Calculated properties

Crystal & Symmetry & Functional & Result \\
\hline
cubic ZrNi$_4$Cd & No. 216 & r2SCAN meta-GGA & unscreened plasma energy of free electrons 2.87 eV; lowest plasmon 8.11 eV; plasmonic quality −ε1/ε2 at 633 nm 0.45; sunlight absorbed by an opaque piece 38 %; daylight through a 10 nm film 29 %; mean interband ε2 from 800 to 2500 nm 61 \\
orthorhombic BaSrAuIn & No. 38 & r2SCAN meta-GGA & unscreened plasma energy of free electrons 3.34 eV; least unscreened plasma energy over polarisations 2.14 eV; lowest plasmon 8.33 eV; plasmonic quality −ε1/ε2 at 633 nm 0.59; sunlight absorbed by an opaque piece 44 %; daylight through a 10 nm film 49 % \\
tetragonal BaAuIn$_2$Si & No. 107 & r2SCAN meta-GGA & unscreened plasma energy of free electrons 4.38 eV; least unscreened plasma energy over polarisations 2.77 eV; lowest plasmon 11.34 eV; sunlight absorbed by an opaque piece 43 %; daylight through a 10 nm film 18 %; width of hyperbolic range 0.09 eV \\
tetragonal Co$_2$HfIn & No. 123 & r2SCAN meta-GGA & unscreened plasma energy of free electrons 3.45 eV; least unscreened plasma energy over polarisations 1.84 eV; lowest plasmon 12.90 eV; sunlight absorbed by an opaque piece 50 %; daylight through a 10 nm film 21 %; width of hyperbolic range 0.21 eV \\
orthorhombic Sc$_6$Ag$_5$Zn & No. 65 & r2SCAN meta-GGA & unscreened plasma energy of free electrons 4.25 eV; least unscreened plasma energy over polarisations 4.13 eV; lowest plasmon 11.38 eV; plasmonic quality −ε1/ε2 at 633 nm 0.26; sunlight absorbed by an opaque piece 43 %; daylight through a 10 nm film 49 % \\
tetragonal La$_2$Rh$_4$CuSn$_3$ & No. 115 & r2SCAN meta-GGA & unscreened plasma energy of free electrons 3.41 eV; least unscreened plasma energy over polarisations 2.47 eV; lowest plasmon 13.31 eV; plasmonic quality −ε1/ε2 at 633 nm 0.17; sunlight absorbed by an opaque piece 42 %; daylight through a 10 nm film 28 % \\
orthorhombic BaRh$_2$Zn$_3$ & No. 63 & r2SCAN meta-GGA & unscreened plasma energy of free electrons 2.51 eV; least unscreened plasma energy over polarisations 1.79 eV; lowest plasmon 10.20 eV; plasmonic quality −ε1/ε2 at 633 nm 0.35; sunlight absorbed by an opaque piece 41 %; daylight through a 10 nm film 31 % \\
V2RhGa & I4/mmm & r2SCAN meta-GGA & unscreened plasma energy of free electrons 3.01 eV; least unscreened plasma energy over polarisations 1.50 eV; lowest plasmon 17.20 eV; sunlight absorbed by an opaque piece 39 %; daylight through a 10 nm film 14 %; width of hyperbolic range 0.00 eV \\
tetragonal Fe$_3$Co$_4$Ge & No. 123 & r2SCAN meta-GGA & unscreened plasma energy of free electrons 5.61 eV; lowest plasmon 17.29 eV; plasmonic quality −ε1/ε2 at 633 nm 0.05; sunlight absorbed by an opaque piece 40 %; daylight through a 10 nm film 19 %; width of hyperbolic range 0.00 eV \\
BaSr3Ni & Pm-3m & r2SCAN meta-GGA & unscreened plasma energy of free electrons 2.57 eV; lowest plasmon 4.90 eV; width of clear window above plasmon 0.00 eV; plasmonic quality −ε1/ε2 at 633 nm 0.29; sunlight absorbed by an opaque piece 45 %; daylight through a 10 nm film 42 % \\
Y4GeAs2S & P2/m & r2SCAN meta-GGA & unscreened plasma energy of free electrons 2.00 eV; least unscreened plasma energy over polarisations 1.79 eV; lowest plasmon 16.33 eV; sunlight absorbed by an opaque piece 63 %; daylight through a 10 nm film 43 %; width of hyperbolic range 0.00 eV \\
tetragonal CaMg$_4$Au$_2$ & No. 136 & r2SCAN meta-GGA & unscreened plasma energy of free electrons 5.03 eV; least unscreened plasma energy over polarisations 4.55 eV; lowest plasmon 9.14 eV; plasmonic quality −ε1/ε2 at 633 nm 1.3; sunlight absorbed by an opaque piece 23 %; daylight through a 10 nm film 28 % \\